a-SiOCN containing 11 at.% H (Si40O40N18C10H14 cell), one NO molecule, at one cell's bottleneck, in a ring of 8 Si, 2 C, 1 N and 5 O atoms, centred 1.96 Å from the nearest atom of the undisturbed glass, closest contact N to H 2.33 Å
functional: r2SCAN on r2SCAN+rVV10 geometries
remark: not checked against measurements; the glass is a bond-switching model; the search can miss sites where the gas takes an electron or reacts
overall permeation barrier along the optimal minimum-energy path (MEP) through the glass, referenced to the isolated gas species: 1.01 eV
activation energy for diffusion, from the most stable site to the top of the easiest path through the glass: 1.18 eV

amorphous organosilica (SiCOH) with a quarter of its siloxane linkages replaced by Si-CH2-Si (represented by Si32C16O48H32), one H2 molecule, at one cell's bottleneck, in a ring of 8 Si, 2 C and 6 O atoms, centred 2.17 Å from the nearest atom of the undisturbed glass, closest contact H to H 2.06 Å
functional: rev-vdW-DF2 on r2SCAN+rVV10 geometries
remark: not checked against measurements; the glass is a bond-switching model
overall permeation barrier along the optimal minimum-energy path (MEP) through the glass, referenced to the isolated gas species: 0.38 eV
activation energy for diffusion, from the most stable site to the top of the easiest path through the glass: 0.53 eV